compound & symmetry & system & method & remark & result \\
\hline
SnTiBa₂O₆ & Fm3̄m & conduction-band electrons & HSE06 + SOC & - & (PF/τ)_max (300 K) 19 ×10¹⁰ W/(m K² s); (PF/τ)_max (600 K) 45 ×10¹⁰ W/(m K² s); (PF/τ)_max (900 K) 61 ×10¹⁰ W/(m K² s) \\
SnS2 & R-3m & holes & HSE06 + SOC & - & (PF/τ)_max (300 K) 46 ×10¹⁰ W/(m K² s); (PF/τ)_max (600 K) 83 ×10¹⁰ W/(m K² s); (PF/τ)_max (900 K) 110 ×10¹⁰ W/(m K² s) \\
rubidium perchlorate & Pnma & hole carriers & r2SCAN + SOC & The holes are so heavy that they may hop rather than move in bands, which the calculation assumes & (PF/τ)_max (300 K) 6.7 ×10¹⁰ W/(m K² s); (PF/τ)_max (600 K) 6.5 ×10¹⁰ W/(m K² s); (PF/τ)_max (900 K) 5.6 ×10¹⁰ W/(m K² s) \\
CaSc2S4 & Pnma & electrons & r2SCAN + SOC & - & maximum power factor per unit relaxation time (PF/τ) for Seebeck magnitudes ≥ 100 μV/K at 300 K 4.5 ×10¹⁰ W/(m K² s) \\